Simulation summary

Q: What does RS-DDH give for Te2O3F2 (space group P-1)?
A: The calculated E_gap is 5.44 eV.

Q: What does optB88-vdW give for wurtzite magnesium telluride (space group P63mc)?
A: The calculated E_gap is 2.59 eV.
When it is measured, the band gap is 3.49 eV (β, wurtzite, direct).

Task: estimate the HSE06 hybrid DFT result for tetragonal Tl2At3 (space group I41/amd).
Answer: calculated E_gap 0.00 eV

Task: estimate the vdW-DF-C09 result for rhombohedral LaAuZn2 (space group R3m).
Answer: calculated E_gap 0.00 eV